DFT results

Q: What does r²SCAN give for Sn$_{3}$Mg$_{2}$Sc [Cmmm]?
A: The Sc 3d projected DOS at the Fermi level (states/eV per Sc atom) is 0.76, the Sn 5s projected DOS at the Fermi level (states/eV per Sn atom) is 0.080 and the Sn 5p projected DOS at the Fermi level (states/eV per Sn atom) is 0.36.

Q: What does r2SCAN+rVV10 give for Tl$_{2}$K$_{3}$S$_{4}$ [C2/c]?
A: The Tl 6s projected DOS at the Fermi level (states/eV per Tl atom) is 0.67, the Tl 6p projected DOS at the Fermi level (states/eV per Tl atom) is 0.069 and the S 3p projected DOS at the Fermi level (states/eV per S atom) is 0.59.

Task: estimate the r²SCAN result for Ag5Pb2O6 [P-31m].
Answer: Ag 4d projected DOS at the Fermi level (states/eV per Ag atom) 0.023, Pb 6s projected DOS at the Fermi level (states/eV per Pb atom) 0.12, Pb 6p projected DOS at the Fermi level (states/eV per Pb atom) 0.012 and O 2p projected DOS at the Fermi level (states/eV per O atom) 0.093

Q: What does r2SCAN+rVV10 give for Tl$_{4}$TeSe$_{5}$ [I4/m]?
A: The Tl 6s projected DOS at the Fermi level (states/eV per Tl atom) is 0.34, the Tl 6p projected DOS at the Fermi level (states/eV per Tl atom) is 0.12, the Te 5s projected DOS at the Fermi level (states/eV per Te atom) is 0.021, the Te 5p projected DOS at the Fermi level (states/eV per Te atom) is 0.35 and the Se 4p projected DOS at the Fermi level (states/eV per Se atom) is 0.56.

Task: estimate the r²SCAN result for La2ScNiIr2Sn3 [Amm2].
Answer: La 5d projected DOS at the Fermi level (states/eV per La atom) 0.39, La 4f projected DOS at the Fermi level (states/eV per La atom) 0.049, Sc 3d projected DOS at the Fermi level (states/eV per Sc atom) 0.53, Ni 3d projected DOS at the Fermi level (states/eV per Ni atom) 0.43, Ir 5d projected DOS at the Fermi level (states/eV per Ir atom) 0.53 and Sn 5s projected DOS at the Fermi level (states/eV per Sn atom) 0.037

Task: estimate the r²SCAN result for Ga$_{3}$Ag$_{3}$Mg$_{2}$ [Pmmm].
Answer: Ag 4d projected DOS at the Fermi level (states/eV per Ag atom) 0.056, Ga 4s projected DOS at the Fermi level (states/eV per Ga atom) 0.10 and Ga 4p projected DOS at the Fermi level (states/eV per Ga atom) 0.43

Task: estimate the r²SCAN result for ZnCuCa$_{4}$ [P4/mmm].
Answer: Ca 3d projected DOS at the Fermi level (states/eV per Ca atom) 0.68, Cu 3d projected DOS at the Fermi level (states/eV per Cu atom) 0.058 and Zn 3d projected DOS at the Fermi level (states/eV per Zn atom) 0.007

Q: What does r²SCAN give for Ni$_{7}$As$_{2}$Te [I4/mmm]?
A: The Ni 3d projected DOS at the Fermi level (states/eV per Ni atom) is 0.68, the As 4s projected DOS at the Fermi level (states/eV per As atom) is 0.035, the As 4p projected DOS at the Fermi level (states/eV per As atom) is 0.36, the Te 5s projected DOS at the Fermi level (states/eV per Te atom) is 0.092 and the Te 5p projected DOS at the Fermi level (states/eV per Te atom) is 0.35.